First-principles data

formula & case & theory & remark & ECoN in cation layer 7 (numbered from the side with the higher vacuum level) & ECoN in cation layer 8 (numbered from the side with the higher vacuum level) \\
\hline
freestanding (201)-oriented antipolar Pbca HfO₂ thin film with a thickness of 8 cation layers & indexed with a = 10.0 Å, b = 5.2 Å, c = 5.0 Å, coverage of 3 H₂O per 74 Å² on each surface & r²SCAN+rVV10 & not checked against measurements; sensitive to the arrangement of H & 6.8 & 5.7 \\